First-principles data

We ran rMS-RPBEl on the ordered NbAs₀.₅P₀.₅ (010) surface (space group Imm2) (5.1 Å thin film) (remark: doubtful: it includes the strain energy of another functional's geometry) and found that its surface energy γ is 2.41 J/m^2.

We ran DFT (PBEsol) on neutral Hᵢ in Mg₂Rh₅NiB₂ (space group P4/mbm) (cell size N_atoms = 40) and found that its N(E) within ~0.4 eV of EF is 0.658 states/eV per atom, its spin polarization P close to the Fermi level is -18.12 %, its total spin magnetic moment of the cell is 3.431 μB and its largest local magnetic moment (spin contribution) is 0.652 μB.

We ran DFT (PBEsol) on Nb substituting for Ta in TiTaCo2Al4 (space group Pmm2) (1 in 4) and found that its N(E) within ~0.4 eV of EF is 0.539 states/eV per atom.

When the VPd₆Cu₅ (010) surface (space group Cmmm) (11.7 Å thin film) is calculated with DFT (PBEsol), the surface energy γ is 1.79 J/m^2.